First-principles data

Calculations on a surface W atom (bonded to 10 W, and to 2 F of the adsorbate; 0.1 Å above the adsorbate-free surface's top heavy atom) beside reacted ClF3 (split into Cl (on W) and 3 × F (on W)) on adsorbate-free W(110) (surface coverage 0.88 nm⁻²) with r2SCAN on r2SCAN+rVV10 geometries (remark: other products may be lower) yield a Bader charge of W (ground state) of 0.31 e and a Bader charge of W (with the core hole, counting its charge) of -0.20 e.